Co2 Hf1 Si2 (I4/mmm) / r²SCAN / bulk modulus 207 GPa
Cl9 Cu3 K5 (I4mm) / r2SCAN+rVV10 / largest atomic moment 0.40 μB / magnetisation 0.03 T / lead of parallel spins over the best other order 1 meV per magnetic atom
Cs3Mn2Cl9 (Cm) / r2SCAN+U+rVV10 / volume 28.4 Å³/atom
Ag2 Ge1 Te3 (Cc) / HSE / calculated band gap 0.49 eV; vs experimental value: Ag2 Ge1 Te3 (phase not stated): band gap = 0.25 eV (existence of the compound disputed)
NaB5C (P4/nmm) / GGA-PBE / energy of formation -0.15 eV/atom
F4 In1 Na1 (I4_1/amd) / r²SCAN / density 4.95 g/cm³ / energy above competing phases 6 meV/atom / cohesive energy 4.05 eV/atom
Cs2Co2O5 (C2/c) / r2SCAN+U / volume 18.6 Å³/atom
Cu1 F4 Na1 (P2_1/c) / r²SCAN / density 3.72 g/cm³ / energy above competing phases -12 meV/atom / cohesive energy 3.56 eV/atom